DFT results

the RPA on a reaction (on r2SCAN's orbitals) gives cubic Ca2FeH6 (dicalcium iron hexahydride) in Fm-3m (reaction: release_H2) an energy to give off H2 by the RPA of 1.08 eV per molecule.